1. MgSnP, (10-11) film, about 8 Å thick (on the ordered crystal's own axes): SCAN+rVV10 work function 4.27 eV
2. WIr3 (111) (Pm-3m), slab thickness = 4.5 Å: SOGGA work function 5.29 eV
3. Sc2PBi (P63/mmc), (11-20) surface, 7.6 Å film: DFT-r2SCAN work function 4.11 eV
4. Ta2VW3 (110) (P4/mmm), slab thickness = 8.9 Å: HSE12s work function 4.94 eV
5. SrPtZn (100) (P4/nmm), slab thickness = 10.8 Å: r2SCAN+SOC work function 3.02 eV
6. RhPd5 (101) (P4/mmm), slab thickness = 8.0 Å: r2SCAN+SOC work function 4.83 eV
7. Au4GaSnSb2 (100) (I4/mmm), slab thickness = 5.6 Å: DFT-PBEsol work function 4.49 eV
8. PtGaSi (100) (P4/nmm), slab thickness = 10.2 Å: mTASK work function 4.45 eV